DFT results

At the ωB97X-D3(BJ) level, gaseous PH2(OH)⁺ (doublet, cation of: hydroxyphosphine) shows a zero-point energy of 0.859 eV, a min. harmonic vib. freq. of 407 cm⁻¹ and a highest harmonic frequency of 3757 cm⁻¹.
At the ωB97X-D3(BJ) level, gaseous HfCl2Br2⁻ (doublet, anion of: dibromodichlorohafnium) shows a zero-point energy of 0.091 eV, a min. harmonic vib. freq. of 43 cm⁻¹ and a highest harmonic frequency of 326 cm⁻¹.
According to ωB97X-D3(BJ), gaseous Mg(OAc)⁻ (singlet, anion of: (acetato)magnesium) has a zero-point energy of 1.370 eV, a min. harmonic vib. freq. of 47 cm⁻¹ and a highest harmonic frequency of 3166 cm⁻¹.
According to ωB97X-D3(BJ), gaseous Ni(allyl)2⁺ (doublet, cation of: bis(allyl)nickel) has a zero-point energy of 3.896 eV.